Calculated properties

Cu(111) (clean surface), inhibitor layer of 1-hexyne (bound by BuCCH → C6H9* + ½ H2), 1.48 nm² supercell; RPBE//r²SCAN+rVV10 (remark: r2SCAN+rVV10 missed its lab check on layers' densities and losses); coverage-dependent reaction energy per added molecule (0 to 0.7 molecules per nm²): 0.27 eV; coverage-dependent reaction energy per added molecule (0.7 to 1.3 molecules per nm²): 0.32 eV; coverage-dependent reaction energy per added molecule (1.3 to 2 molecules per nm²): 0.64 eV; coverage-dependent reaction energy per added molecule (2 to 2.7 molecules per nm²): 0.21 eV; coverage-dependent reaction energy per added molecule (2.7 to 3.4 molecules per nm²): 0.57 eV; coverage-dependent reaction energy per added molecule (3.4 to 4 molecules per nm²): 0.64 eV
wurtzite ZnO with Mg on 33.3% of the cation sites, (0001) film at -1% biaxial strain, one quasi-random Zn32Mg16O48 cell; r²SCAN+rVV10; effective coordination number (ECN) of Zn: 4.0; average bond length lav of Zn: 1.965 Å; effective coordination number (ECN) of Mg: 4.0; average bond length lav of Mg: 1.953 Å; effective coordination number (ECN) of O: 4.0; average bond length lav of O: 1.961 Å
fluorinated silicate glass (SiOF) containing 7 at.% F (Si36F8O68 cell), one Ar atom, at the migration bottleneck of one glass model, inside a ring with 7 Si and 7 O members, centred 2.01 Å from the nearest atom before gas insertion, tightest contact 2.72 Å from guest Ar to host O; r²SCAN on r²SCAN+rVV10 geometries (remark: not checked against measurements; the glass is a bond-switching model); gas permeation barrier, taken as the maximum insertion energy along the easiest path through the glass with respect to the free gas: 1.02 eV; diffusion barrier (highest point on the lowest-barrier path through the glass, relative to the lowest-energy site): 1.10 eV
cubic ZnSe, germanium replacing zinc (Ge(Zn)); DD-RSH-CAM (remark: a charge may not be stable); PL FWHM (300 K, electron capture, initial charge +2): 0.44 eV
Be-alloyed rock-salt MgO containing 2 Be in place of Mg per 16 formula units, one quasi-random cell, (111) film at -1% biaxial strain, space group P1, pseudocubic axes a ≤ b ≤ c, single domain at 0 K and fixed strain; DFT (PBEsol) (remark: not checked against measurements; r2SCAN+rVV10 misses the rise in permittivity seen in real (Be,Mg)O films); out-of-plane differential permittivity averaged over fields from −1 to +1 MV/cm: 9.90; induced out-of-plane polarisation at a field of 1 MV/cm, in the stiffer sense: 0.79 μC/cm2; out-of-plane Wst at 1 MV/cm (stiffer field polarity): 0.39 J/cm³
a-InGaZnO4, O atom (bonded to 1 In, 1 Ga and 2 Zn; 2.99 Å from the defect) at an O vacancy holding one H (charge -1; as H on metal; the missing O was bonded to 2 In and 2 Zn; nearest metals Zn at 1.6 Å, Zn at 2.2 Å, In at 2.3 Å, In at 2.6 Å and Zn at 3.1 Å); HSE06 on r²SCAN geometries (remark: such values missed their lab check; a learned potential made the glass; it may ionize in a larger cell; metals trap two of the electrons, and in HSE06 such forms are almost never as stable as charge +1; includes a lasting rearrangement of the glass); C_Q(¹⁷O): -3.22 MHz
gas-phase reaction CrCp(CO)2(NO) → CrCp(CO)(NO) + CO; ωB97M(2)//PBE0-D3(BJ) (remark: this method missed its lab check; far from the other functionals; a ground state's spin is unsure); BDE at 298 K: 306.4 kJ mol⁻¹
a-Al2O3 functionalized with OH at 7.2 groups/nm², surface Al atom (bonded to 4 O; 3.0 Å below the adsorbate-free surface's top heavy atom) beside reacted W(NtBu)2(NMe2)2 (turned into C12H31N4W (with H from the slab, on O)), surface coverage 0.45 nm⁻²; r²SCAN on r²SCAN+rVV10 geometries (remark: one small patch, and a learned potential made the glass; the surface is metastable, as it has a lower form; other products may be lower); atoms-in-molecules (AIM) charge on Al in the ground state: 2.48 e; Bader atomic charge q(Al) in the core-hole final state, hole charge counted: 2.94 e